compound	case	method	remark	lattice constant along the armchair axis [Å]	lattice constant along the zigzag axis [Å]	thickness between its outer atomic planes [Å]	polar displacement of the metals along the armchair axis [Å]	in-plane 2D polarization [pC/m]	electrostatic potential step (vacuum above minus below) [V]
Janus monolayer of SnS-type SnSiTe$_{2}$ with the SiTe half above and the SnTe half below	optimized from a polar starting geometry	PBEsol	not checked against measurements; another form is lower than the polar one	4.448	4.267	2.95	0.272	300	-0.474